Formula	System	Functional	Remark	Zn 2p binding energy relative to the average for zinc in the defect-free film [eV]
a-InGaZnO4	Zn atom (with a share of the trapped electrons; neighbours O at 1.91 and 1.93 Å; nearest metal In at 2.62 Å; 4.95 Å from the defect) at interstitial H (charge -1; as a hydroxyl; nearest metals In at 2.6 Å, Zn at 2.6 Å, Ga at 2.7 Å, Ga at 2.8 Å and In at 3.0 Å)	LAK ΔSCF on r2SCAN geometries	not checked against measurements; a learned potential made the glass; metals trap two of the electrons, and in HSE06 such forms are almost never as stable as charge +1; includes a lasting rearrangement of the glass; without the cell's charged background, about 0.2 eV higher per unit of positive charge	0.21